Ca2MgPAs in Cmc21 / GLLB-SC / harmonic mean of the directional hole effective masses 1.140 m0
AlNi₅(0 1 0) slab in Pmmn, film 11.1 angstroms in thickness / TM / E_vac − E_F 4.56 eV
aluminum orthovanadate(1 1 0) slab in Cmcm, film 13.6 angstroms in thickness / r2SCAN / E_surf 1.54 J m⁻²
LaPdAg2In4 in R-3m, (10-10) surface, 5.4 Å film / r²SCAN+SOC / E_vac − E_F 3.84 eV
HgCd₆Se₇ in R3m, neutral v_Se center (site 1 of 7), 42-atom simulation cell / HSE06 / theoretical maximum bandgap in the neighbourhood of the Fermi energy 1.294 eV / theoretical energy gap between occupied and unoccupied states 1.294 eV
PbAu₃La₄ in Pmm2 / r2SCAN / theoretical electronic band gap 0.00 eV
NiCo₂HfSi₅ in P3m1, Sn_Si center (site 5 of 5), 1 out of 20 / SevenNet-0 (machine-learned potential) / energy of substitution 0.87 eV
L10 PtNi in P4/mmm / vdW-DF-cx+SOC / density of states within about 0.4 eV of the Fermi energy 1.547 states/eV per atom / magnitude of the largest atomic orbital magnetic moment 0.063 μB
InLiSi₂O₆ clinopyroxene, Pb_In center, 1 out of 4 / PBEsol / energy of substitution 2.62 eV
RuCu4Al10 in I4/mmm, neutral C interstitial, 30-atom cell, from the pure elements / PET-OMat-S (machine-learned potential) / ΔE_f 1.32 eV
Ni2InSn in Pmm2, neutral Ni-on-Sn antisite (site 2 of 3), 24-atom cell, from the pure elements / SevenNet-0 (machine-learned potential) / ΔE_f 2.25 eV
CuNiRu in P3m1 / HISS / density of states within about 0.4 eV of the Fermi energy 0.679 states/eV per atom